Simulation summary

At the SevenNet-l3i5 (machine-learned potential) level, ordered Hf0.5Zr0.5GeO4 in Pm, No. 6 shows a lowest optical phonon at the zone centre (negative if imaginary) of 68.47 cm⁻¹.
According to DFT-PBE, CoNiGeSi in P2_1, No. 4 has a lattice constant a of 4.576 Å, a lattice constant b of 4.555 Å, a lattice constant c of 4.585 Å, a density of 7.588 g/cm³, a mean distance to the nearest neighbour of 2.369 Å and a β of the conventional cell of 90.54 °.
At the WC level, Cs2SnBr6 in Fm-3m, No. 225 shows a computed smallest direct gap of 1.410 eV.
According to DFT-PBE, AlTaO4 in Cmmm, No. 65 has an energy of formation of -2.89 eV per atom.